First-principles data

At the HSE06 on r2SCAN+rVV10 geometries level, an unsupported 6-cation-layer (010) slab cleaved from ferroelectric o-Hf0.5Zr0.5O2 (Pca21) (polarization along the c axis, alternating Hf/Zr layers, coverage of 1 NH3 per 27 Å² on each surface) (remark: this method missed its lab check; sensitive to the arrangement of H; the k-mesh can miss a band edge) shows an IE from the bulk valence band edge (two-face mean) of 6.38 eV. According to one-shot HSE06 on r2SCAN+rVV10 orbitals and geometries, an unsupported 6-cation-layer (110) slab cleaved from ferroelectric o-HfO2 (Pca21) (polar axis along c, clean surfaces) (remark: this method missed its lab check; the k-mesh can miss a band edge) has an IE from the bulk valence band edge (two-face mean) of 7.00 eV. According to r2SCAN+rVV10, an m-ZrO2 (011) slab in vacuum (P21/c, 10 cation layers) (nothing adsorbed on either face) (remark: not checked against measurements; the k-mesh can miss a band edge) has an ionisation energy (mean of both faces) of 6.29 eV, an electron affinity averaged over both surfaces of 2.11 eV and a calculated bandgap (counting any surface states) of 4.18 eV.